First-principles data

rev-vdW-DF2 predicts that Ru(CO) on O-precovered Ru(0001) (9.8 O/nm²) (in-plane cell area 1.02 nm²) has a sum of net atomic Bader charges over the adsorbate of 0.33 e, a ΔΦ_ads of -0.39 eV and a highest harmonic wavenumber of the adsorbate of 1960 1/cm.